First-principles data

compound	symmetry	system	functional	remark	result	observed
NbAu4	I4/mmm	-	PET-OMat-S (machine-learned potential)	-	bulk modulus 143 GPa	-
La₂AuZn₄Al₃	#115	substitutional Si on the Al site (Si_Al) (5-fold site), 1 in every 12 substituted	PBEsol	-	density of states within about 0.4 eV of the Fermi level 0.465 states/eV per atom	-
InGaAlAs3	C2	Bi substituting for As (next to 1 Al, 1 Ga and 2 In), 1 in 18	PBEsol	-	substitution energy 1.14 eV	-
Ru₅Ir	#189	(10-10) face, 8.1 Å thick layer	r2SCAN	-	mean distance to the nearest neighbour 2.567 Å; distance between the film's outermost nuclei 6.549 Å; shortest distance between two atoms 2.560 Å	-
La₂ScRh₄P₃	#115	substitutional Sb on the P site (Sb_P) (8-fold site), 1 in every 12 substituted	LDA	doubtful: it includes the strain energy of another functional's geometry	substitution energy 0.64 eV	-
Sr₂IrAuIn₄	#38	neutral Au-on-Ir antisite defect (Au_Ir), 32-atom supercell, referenced to the pure elements	optPBE-vdW	doubtful: it includes the strain energy of another functional's geometry	formation energy -0.45 eV	-
Ta₃In	#223	-	r2SCAN	-	density of states within about 0.4 eV of the Fermi level 1.152 states/eV per atom	-
Cr₂TiW₂N₅	#156	neutral W vacancy defect (Vac_W) (site 1 of 2), 40-atom supercell	r2SCAN	-	mean outward shift of the defect site's first shell of neighbours 0.067 Å; largest shift of a host atom 0.417 Å	-
Bi₃AsS₃	#11	neutral Bi vacancy defect (Vac_Bi) (next to 1 As and 6 S), 28-atom supercell, referenced to the pure elements	HSE06	doubtful: it includes the strain energy of another functional's geometry	formation energy 4.46 eV	-
Mg2Au4CuSn	R-3m	(10-10) surface, 6.6 Å film	r2SCAN+SOC	doubtful	density of states within about 0.2 eV of the Fermi level 0.341 states/eV per atom	-
RuPtNi₂	#119	-	MACE-MPA-0 (machine-learned potential)	-	lowest optical phonon at the zone centre (negative if imaginary) 150.4 cm⁻¹	-
ZnO	#216	substitutional Pb on the Zn site (Pb_Zn), 1 in every 16 substituted	HSE06	-	calculated widest gap near the Fermi level 2.298 eV; calculated gap between filled and empty levels 2.298 eV	undoped ZnO (zinc blende, F-43m): band gap = 3.27 eV